We ran LAK on r2SCAN geometries on a hydroxyl's O at interstitial H (charge +1) in reduced-density amorphous InGaZnO4 (ρ = 4.75 g cm⁻³) (remark: such values missed their lab check; a learned potential made the glass; some sites aren't minima in HSE06; some sites include a lasting rearrangement of the glass) and found that its average absolute ¹⁷O quadrupole coupling constant C_Q for the 3 sites where O is bonded to 2 In and 1 Ga is 5.37 MHz, its average absolute ¹⁷O quadrupole coupling constant C_Q for the 3 sites where O is bonded to 2 In and 1 Zn is 6.42 MHz, its size of the quadrupole coupling C_Q of ¹⁷O (mean over the 3 sites where it's bonded to 3 In) is 5.67 MHz, its average absolute ¹⁷O quadrupole coupling constant C_Q for the 3 sites where O is bonded to 1 In and 1 Ga is 6.60 MHz, its size of the quadrupole coupling C_Q of ¹⁷O (mean over the 3 sites where it's bonded to 1 In, 1 Ga and 1 Zn) is 6.04 MHz and its average absolute ¹⁷O quadrupole coupling constant C_Q for the 7 sites where O is bonded to 1 In and 2 Zn is 5.34 MHz. When the O atom (of those within 4 Å) whose 1s level changes most at an O vacancy (charge +2) in amorphous In-Ga-Zn oxide (In:Ga:Zn = 2:1:3) is calculated with HSE06 on r2SCAN geometries (remark: such values missed their lab check; a learned potential made the glass; some sites include a lasting rearrangement of the glass), the mean magnitude of the ¹⁷O quadrupolar coupling constant C_Q over 8 sites is 2.37 MHz, the min abs(C_Q) of ¹⁷O over 8 sites is 1.36 MHz, the maximum magnitude of the ¹⁷O quadrupolar coupling constant C_Q over 8 sites is 4.41 MHz and the ¹⁷O NQCC (C_Q) magnitude scatter (1σ, N = 8 sites) is 1.06 MHz.